DFT results

With PBE+D3(BJ), we obtain for monoclinic Sb2As2Se3Te3 (#6) (-2.4% axial strain in the [100] direction) a lattice constant a of 11.14 Å, a lattice constant b of 4.006 Å, a lattice constant c of 12.34 Å, a density of 6.107 g/cm³, a mean distance to the nearest neighbour of 2.682 Å and a shortest distance from Te to its first shell of neighbours of 2.630 Å.

With DFT (PBEsol), we obtain for hexagonal BAlN2 (#187) (remark: without LO-TO splitting) a top optical phonon of 1113 cm⁻¹.

Calculations on monoclinic NbSiC2 (#8) with SevenNet-0 (machine-learned potential) (remark: without LO-TO splitting) yield a top optical phonon of 811 cm⁻¹.

Calculations on hexagonal Na6SbBi (#187) (+1% axial strain in the [0001] direction) with WC (remark: doubtful: the gap is so narrow that the bands may be crossed or inverted) yield a calculated smallest direct gap of 0.041 eV.

Calculations on trigonal MoSiC2 (#156) (pressurized to 4 GPa) with DFT (PBE) yield a density of states within about 0.2 eV of the Fermi level of 0.428 states/eV per atom.

With r2SCAN meta-GGA, we obtain for a 2D sheet of InGaSSe (biaxially strained in plane by +0.5%) (remark: doubtful) an ionization potential of 6.2 eV.

Calculations on tetragonal ordered AlP0.5As0.5 (#115) with PBE0 yield a calculated smallest direct gap of 2.878 eV.

Calculations on monoclinic ordered Sn0.5Si0.5O2 (#3) with DFT (PBE) (remark: doubtful: it includes the strain energy of another functional's geometry) yield an energy of formation of -2.0 eV per atom.

With MACE-MPA-0 (machine-learned potential), we obtain for rhombohedral MnS (#166) a shear modulus (Hill average) of 33.08 GPa, a Young's modulus (Hill average) of 82.39 GPa, a Poisson's ratio (Hill average) of 0.245, a longitudinal speed of sound in a polycrystal of 4.767 km/s, a transverse speed of sound in a polycrystal of 2.770 km/s and an elastic Debye temperature of 357.6 K. Experimentally, MnS (NaCl type, Fm-3m) has a Debye temperature of 299 K (298 K, diffraction, X-ray Debye-Waller factors).

With DFT (PBE), we obtain for orthorhombic ordered W0.5Mo0.5O3 (#51) ((100) in-plane biaxial strain of -1%) a lattice constant a of 7.549 Å, a lattice constant b of 7.463 Å, a lattice constant c of 4.026 Å, a density of 5.502 g/cm³, a mean distance to the nearest neighbour of 1.819 Å and a shortest distance from O to its first shell of neighbours of 1.716 Å.

Calculations on Na2MoO4 (Fd-3m) (+1% uniaxial strain along [001], other dimensions held) with rev-vdW-DF2 yield a hole mass (harmonic mean over directions) of 5.589 m_e.

With DFT-LDA, we obtain for monoclinic TaNbO5 (#6) ((010) biaxial strain, ε_∥ = +2%, ε_⊥ = 0) (remark: doubtful) a mean electron mass of 0.74 electron masses.

With MACE-MPA-0+D3(BJ) (machine-learned potential), we obtain for trigonal ordered AlSe0.75S0.25 (#156) ((0001) in-plane biaxial strain of +2.4%) a volume of 25 Å³ per atom.

With DFT (PBE), we obtain for hexagonal VReIr6 (#187) ((10-10) in-plane biaxial strain of +1.5%) a volume of 15 Å³ per atom.

Calculations on IrPdNi6Si8 (Pm) with DFT (PBEsol) yield an energy of formation of -0.6 eV per atom.

Calculations on hexagonal K5SCl3 (#189) with DFT-LDA yield a density of 1.603 g/cm³, a mean distance to the nearest neighbour of 2.915 Å, a lattice constant a of 9.747 Å, a lattice constant c of 4.205 Å and a mean distance from the S site to its 6 nearest neighbours of 2.986 Å.

Calculations on ilmenite-type AgSbO3 with LAK yield a mean electron mass of 0.26 electron masses.

Calculations on orthorhombic NaSr2Fe3O6 (#69) with PBE+U yield a largest spin moment on one atom of 3.680 μB.

With SevenNet-0 (machine-learned potential), we obtain for Fe3Ni2 (C2/m) (-2.25% uniaxial strain along [001]) an energy relative to the unstrained cell of 4.214 meV/atom and a uniaxial stress, positive in tension of -5.466 GPa.

With BLYP, we obtain for cubic Li3Ag (#225) ((001) in-plane biaxial strain of +1.6%) a lowest optical phonon at the zone centre (negative if imaginary) of 123.2 cm⁻¹.

Calculations on hexagonal ordered In0.5Ga0.5S (#187) with PBE+D3(BJ) yield a hole mass (harmonic mean over directions) of 0.366 m_e, a shear modulus (Hill average) of 17.71 GPa, a Young's modulus (Hill average) of 44.77 GPa, an elastic constant C11 of 87.40 GPa and an elastic constant C12 of 26.77 GPa.

Calculations on ilmenite-type ZnSiO3 with r2SCAN meta-GGA yield a lowest optical phonon at the zone centre (negative if imaginary) of 147.5 cm⁻¹, a mean electronic relative permittivity of 3.539, a long-wavelength refractive index (mean over directions) of 1.881 and a birefringence (extraordinary less ordinary index) of 0.025. In experiments on ZnSiO3 (amorphous), the refractive index is 1.65 (at 589 nm).

With PBE+U, we obtain for trigonal Sr5MgV3O12 (#157) a lattice constant a of 9.888 Å and a lattice constant c of 3.377 Å.

With WC, we obtain for NaLiS2 (P3m1) (+1.5% biaxial strain in the (0001) plane) a hole mass (harmonic mean over directions) of 1.345 m_e.